DFT results

HISS gives As on O's site in monoclinic HfO2 (P21/c) (on the O site with 4 Hf neighbours at a mean 2.20 Å, net spin 0 μB at charge +3 and 1 μB at charge +2, in a metastable form at charge +2) (remark: it has rearranged away from the named sites; one charge is never the lowest (negative U); such values missed their lab check) a vertical transition energy for radiative electron capture, initial charge state +3 of 0.50 eV and a vertical optical transition energy for electron ionization at q = +2 of 4.29 eV.